First-principles data

Formula & Symmetry & Case & Functional & Remark & Result \\
\hline
hexagonal In$_{2}$GaAlO$_{6}$ & P$\bar{6}$m2 & neutral O-site vacancy ($\mathrm{V_{O}}$) (next to 1 Al), simulation box of 30 atoms & DFT-PBEsol & - & calculated widest gap near the Fermi level 0.743 eV; calculated gap between filled and empty levels 0.328 eV \\
(100)-oriented tetragonal FeCoPd surface & I4mm & slab thickness = 7.0 Å & DFT-PBE & - & work function 4.33 eV \\
CoCu & P-6m2 & - & DFT-r2SCAN & - & density of states within about 0.2 eV of the Fermi level 0.544 states/eV per atom; mean Fermi velocity 5.190 10⁵ m/s; spin polarisation near the Fermi level -47.15 %; largest spin moment on one atom 1.918 μB \\
trigonal Pd$_{2}$AgSn$_{2}$ & P3m1 & neutral antisite Sn on the Pd sublattice ($\mathrm{Sn_{Pd}}$) (next to 3 Ag, 3 Pd and 5 Sn), 30-site supercell, all Δμ = 0 relative to the elemental phases & rev-vdW-DF2 & doubtful: it includes the strain energy of another functional's geometry & defect formation energy 3.09 eV \\